| crystal | symmetry | case | functional | remark | result |
|---|---|---|---|---|---|
| cubic ZrFe₂Ga | Fm3̄m | on the lattice of TiFe2Ga | r2SCAN meta-GGA | doubtful: a control may not isolate what it is meant to, or may not be quite as described | lowest optical-branch frequency at the BZ center (negative for an imaginary mode) 225.5 cm^-1 |
| rhombohedral LiNi₂IO₆ | R3 | - | HSE06 hybrid DFT | - | lattice parameter a 5.100 angstrom; unit-cell parameter c 14.03 angstrom; ρ 5.473 g cm⁻³; mean NN distance 1.919 angstrom |
| trigonal SnSi₅ | P3m1 | +1.5% biaxial strain in the (0001) plane | optB88-vdW | - | strain energy per atom 5.245 meV per atom; mean in-plane normal stress in the tension-positive convention 2.439 GPa |
| tetragonal Sr₃PtO₄ | I4/mmm | - | HSE06 hybrid DFT | - | calculated minimum direct band gap 3.735 eV; direction-averaged hole mass mh (harmonic mean) 2.152 mₑ |